monoclinic HfO2 in P21/c, N on O's site next to Y on Hf's site, charge +3, spin 1/2, on the O site with 3 Hf at a mean 2.08 Å, about C1 symmetry, nucleus: Hf with 7 O at 2.03 to 2.31 Å, 3.08 Å from the atom with the most spin by DFT-HSE06 (remark: the isotropic part lacks core polarization) → smallest-magnitude principal value of the ¹⁷⁷Hf hyperfine tensor 19.1 MHz, ¹⁷⁷Hf HFC principal value A_ii (second largest in magnitude) 19.4 MHz, largest-magnitude principal value of the ¹⁷⁷Hf hyperfine tensor 25.1 MHz
HfSiO₄ in I4₁/amd, (Si_Hf + Y_Hf) complex, charge 0, spin 1/2, about Cs symmetry, nucleus: Hf with 8 O at 2.08 to 2.29 Å, 4.13 Å from the atom with the most spin by DFT-HSE06 (remark: a lower, rearranged state exists; the isotropic part lacks core polarization) → smallest-magnitude principal value of the ¹⁷⁷Hf hyperfine tensor -1.27 MHz, ¹⁷⁷Hf HFC principal value A_ii (second largest in magnitude) -1.67 MHz, largest-magnitude principal value of the ¹⁷⁷Hf hyperfine tensor -1.78 MHz
ordered Hf₀.₅Zr₀.₅O₂ in Pc, (C_O + Mg_Hf) complex, polar orthorhombic phase, Hf and Zr in alternate (001) planes, charge +1, spin 1/2, on the O site with 2 Hf and 1 Zr at a mean 2.11 Å, about C1 symmetry, nucleus: Hf with 6 O at 2.10 to 2.27 Å and 1 C at 2.26 Å, 2.26 Å from the atom with the most spin by DFT-HSE06 (remark: this charge is never the stable one; the isotropic part lacks core polarization) → smallest-magnitude principal value of the ¹⁷⁷Hf hyperfine tensor -3.22 MHz, ¹⁷⁷Hf HFC principal value A_ii (second largest in magnitude) -15.3 MHz, largest-magnitude principal value of the ¹⁷⁷Hf hyperfine tensor -16.0 MHz